First-principles data

## near-interface Sn_Ga in an a-SiO₂/a-InGaZnO₄ stack, 0.2 Å into the amorphous InGaZnO4 from interface 1
HISS results
remark: one site in one model; shallow levels aren't counted
stable charge q between the valence and conduction band edges of a-InGaZnO₄: 1 e